A-type La<sub>2</sub>O<sub>3</sub>, N<sub>O</sub>–V<sub>La</sub> center; HSE06 (remark: N_O(+4) may not be converged); pair binding energy (positive if bound) for N<sub>O</sub><sup>+4</sup> + V<sub>La</sub><sup>-3</sup> -> (N<sub>O</sub>–V<sub>La</sub>)<sup>+1</sup> 3.48 eV
Y4C5 (Pbam), dilute Fe solute; r2SCAN (remark: it replaces C); enthalpy of solution at saturation 2.51 eV; solute-induced volume change 7.2 Å³ per solute atom; magnetic moment m of the solute 1.3 μB
(01-12)-oriented Chevrel-phase TbMo<sub>6</sub>S<sub>8</sub> surface, S termination above a half layer of S and Mo; r2SCAN; isotropic part of the surface stress tensor (positive for tension) 1.0 N/m
wurtzite AlSb (P63mc), Sb vacancy; DD-RSH-CAM (remark: further charges may be stable); transition level ε(-1/-3) measured from the VBM 1.14 eV; transition level ε(-1/-3) measured down from the CBM 0.56 eV
tetragonal Zr<sub>3</sub>GeO<sub>8</sub> (I-42m), V<sub>O</sub>, Wyckoff position 8i (0.21, 0.21, 0.41); HSE06 (remark: further charges may be stable); transition level ε(+2/0) measured from the VBM 3.02 eV; transition level ε(+2/0) measured down from the CBM 2.71 eV; transition level ε(0/-1) measured from the VBM 5.21 eV; transition level ε(0/-1) measured down from the CBM 0.51 eV; transition level ε(-1/-2) measured from the VBM 5.68 eV; transition level ε(-1/-2) measured down from the CBM 0.05 eV
Si-I, Au<sub>Si</sub>–B<sub>Si</sub> center; HSE06 (remark: at or just beyond a band edge in HSE06); transition level ε(+2/+1) measured from the VBM -0.07 eV; transition level ε(+2/+1) measured down from the CBM 1.21 eV
(100)-oriented monoclinic Ba<sub>2</sub>Y<sub>2</sub>O<sub>5</sub> surface (C2/m), O termination above Ba; r2SCAN; surface relaxation Δz of the outer O atoms (relative to the slab center, outward positive) -0.16 Å
(001)-oriented AuTe₂F surface (Cm, monoclinic), Te-terminated, with F beneath and, on the other side, Te-terminated, with Au beneath; r2SCAN+rVV10; surface energy averaged over both terminations 0.72 J/m2; azimuthally averaged mean surface stress (tensile > 0) 0.1 N/m
Sc<sub>0.75</sub>Dy<sub>0.25</sub>AlO<sub>3</sub> (Pnma), disordered solid solution; r2SCAN; cell volume per atom 9.5 A^3/atom
Y5In2Bi2 (Cmce), dilute Si solute; r2SCAN+rVV10 (remark: it replaces In; with a chemical potential of -1.31 eV for the replaced atom); impurity solution energy relative to its pure element -1.58 eV
YN<sub>0.5</sub>S<sub>0.5</sub> (Fm-3m), disordered solid solution; r2SCAN; ΔH<sub>mix</sub> 82.7 meV/atom; mixing enthalpy interaction parameter 0.662 eV per shared site; crystal density 5.20 g/cm³; unit-cell volume increase over the Vegard value 1.1 %
SrO<sub>1.5</sub>N<sub>0.5</sub> (I4/mmm), disordered solid solution; r2SCAN; formation energy -1.61 eV/atom